Simulation summary

Ca3Mg2Ga in Cmmm by HSE06 → calculated band gap 0.00 eV
La2AlInSe4 in #6 by PBEsol → calculated band gap 0.00 eV
GaAlAsSb in Cm, (010) surface, 10.6 Å film by HSE06 → calculated band gap 0.00 eV
CoCuSn6(10-10) surface in #148, slab thickness = 8.8 Å by HSE06 → calculated band gap 0.00 eV